Computed values

formula; case; functional; remark; result
a free-standing (100) film of 6 cation layers cut from monoclinic (P21/c) HfO2; with 1 H2O taken up on each face per 27 Å² cell; LDA on r²SCAN+rVV10 geometries; not checked against measurements; energy measured from the monoclinic (P21/c) bulk and a reservoir of free H2O at 0 K 198.8 meV per cation
free-standing (101) slab of nonpolar orthorhombic (Pbcn) ZrO2 with 8 cation layers; indexing cell 5.0 Å × 5.6 Å × 5.2 Å, H2O uptake of 3 per 41 Å² per side; r²SCAN+rVV10; "not checked against measurements; the Pbcn crystal isn't quite a minimum"; energy measured from the monoclinic (P21/c) bulk and a reservoir of free H2O at 0 K 99.2 meV per cation
substrate-free Hf0.5Zr0.5O2 film with a thickness of 4 cation layers, cut parallel to the (010) plane of the polar Pca21 crystal; polar axis along c, alternating Hf and Zr planes, 2 H2O adsorbed per 27 Å² surface cell on each side; LDA on r²SCAN+rVV10 geometries; not checked against measurements; "energy measured from the monoclinic (P21/c) bulk and a reservoir of free H2O at 0 K -131.8 meV per cation; energy of the parent bulk crystal relative to the bulk monoclinic (P21/c) phase 43.3 meV per cation"